Calculated properties

DFT (r2SCAN) run on tetragonal MoIr2Zn (No. 123) finished: electrons per atom (filled shells, Mo 4d) = 5.1, band centre from the Fermi level (filled shells, Mo 4d) = -3.12 eV, electrons per atom (filled shells, Ir 5d) = 8.1, band centre from the Fermi level (filled shells, Ir 5d) = -3.06 eV, electrons per atom (filled shells, Zn 3d) = 10, band centre from the Fermi level (filled shells, Zn 3d) = -7.19 eV
DFT (r2SCAN) run on cubic Ti6IrIn (No. 200) finished: electrons per atom (filled shells, In 5p) = 2.8, band centre from the Fermi level (filled shells, In 5p) = -2.48 eV
r2SCAN+rVV10 run on příbramite (CuSbSe2) (Pnma) finished: electrons per atom (filled shells, Cu 3d) = 9.7, band centre from the valence band top (filled shells, Cu 3d) = -2.08 eV, electrons per atom (filled shells, Sb 5s) = 1.9, band centre from the valence band top (filled shells, Sb 5s) = -9.00 eV, electrons per atom (filled shells, Sb 5p) = 2.6, electrons per atom (filled shells, Se 4p) = 4.6
DFT (r2SCAN) run on rhombohedral La4Mg (No. 166) finished: electrons per atom (filled shells, La 5d) = 2.4, band centre from the Fermi level (filled shells, La 5d) = -0.92 eV, electrons per atom (filled shells, La 4f) = 0.1, band centre from the Fermi level (filled shells, La 4f) = -0.55 eV